DFT results

We ran r²SCAN on a Se substitutional on C (Se_C) in B4C in Cm (substitutional site 2a, coordination number 6 with B ligands, mean bond length at the site 1.74 Å) and found that its Q_Bader(Se), q = +2 is -0.94 e, its Q_Bader(Se), q = 0 is -0.90 e and its Q_Bader(Se), q = -2 is -0.82 e. We ran r2SCAN+rVV10 on a neutral Se atom on P's site in clean GaP(110) surface (1.25 nm² surface cell) and found that its QTAIM charge of the Se atom in the top atomic layer is -0.76 e, its Se Bader charge, second atomic layer is -0.81 e, its q(Se) from Bader partitioning, layer 3 is -0.83 e, its Bader charge of the Se atom in the fourth atomic layer is -0.82 e and its Bader charge of the Se atom in the sixth atomic layer is -0.82 e. When a Se substitutional on N (Se_N) in Al7BN8 in Cm (ordered alloy, 2a site coordinated by 1 B and 3 Al at an average distance of 1.83 Å) is calculated with r²SCAN (remark: this charge state isn't settled; may be far off, from a poor partition), the Q_Bader(Se), q = +1 is -1.55 e and the Q_Bader(Se), q = -1 is -1.62 e.